First-principles data

At the DFT-PBEsol level, the 180° domain wall on the (112̄0) plane in wurtzite AgI ({11-20} inversion domain boundary, biaxially strained by +3% in the plane normal to [0001]) (remark: not checked against measurements; the functionals may have ended in unlike forms of the wall) shows an areal energy density of the domain wall of 33.4 mJ/m².
According to LDA on r2SCAN+rVV10 geometries, the 180° domain wall on the (101̄0) plane in wurtzite Al₀.₆₆₇Ca₀.₁₆₇Hf₀.₁₆₇N (IDB*-type inversion domain wall (zigzag), one random occupation of a 216-site cell) (remark: not checked against measurements) has an areal energy density of the domain wall of 138 mJ/m² and an average Peierls-type barrier for one-step motion of a flat domain wall of 358 mJ/m².
According to r2SCAN on r2SCAN+rVV10 geometries, the (010) 180° DW in polar Pca21-phase Hf₀.₉₄₄Y₀.₀₂₈Nb₀.₀₂₈O₂ (tetragonal distortion pattern preserved across the wall, polar layers aligned, single random configuration of 216 sites) (remark: not checked against measurements) has an areal energy density of the domain wall of 413 mJ/m².
According to LDA on r2SCAN+rVV10 geometries, the (010) 180° DW in polar Pca21-phase ZrO₂ (local Pbca wall (tetragonal reversed, polar layers in register), a/b strain +1.5%/0%) (remark: not checked against measurements) has an areal energy density of the domain wall of -17.8 mJ/m².
According to PBEsol on r2SCAN+rVV10 geometries, the 180° domain wall on (010) in polar orthorhombic (Pca21) Hf0.250Zr0.750O2 (with the tetragonal pattern reversed and the polar layers in register, which is locally Pbca, one random arrangement of 168 sites) (remark: not checked against measurements) has an areal energy density of the domain wall of -21 mJ/m² and a mean areal barrier for coherent one-step wall motion, with oxygen staying within its cation tetrahedron of 503 mJ/m².
According to r2SCAN on r2SCAN+rVV10 geometries, the (010) 180° DW in polar Pca21-phase Hf₀.₈₇₅Ti₀.₁₂₅O₂ (tetragonal mode changing sign across the wall, no offset between polar layers, locally Pbca, one random occupation of a 168-site cell) (remark: not checked against measurements) has an areal energy density of the domain wall of -11 mJ/m².